## In2 S5 Zn2 [R3m], orbitals: In S Zn
r2SCAN+rVV10 results
In-s character of the states at the Fermi energy in an isolated layer: 24 %
In-p fraction of N(EF) for the isolated layer: 5 %
S-s character of the states at the Fermi energy in an isolated layer: 5 %
S-p fraction of N(EF) for the isolated layer: 57 %
Zn-s character of the states at the Fermi energy in an isolated layer: 1 %
Zn d contribution to the monolayer DOS at the Fermi level: 4 %